Simulation summary

- bixbyite In2O3, vacancy–nitrogen defect pair (VO–NO), M_tot = 1 μ_B at q = +2, M_tot = 0 μ_B at q = +1, metastable state at q = +1: r²SCAN (remark: one charge is never the lowest (negative U); the host also self-traps holes; such barriers missed their lab check, and real ones can be far lower) classical activation energy for hole capture at charge +1, from the CC diagram 0.02 eV, non-radiative hole-capture barrier by Marcus theory, starting from charge state +1 0.02 eV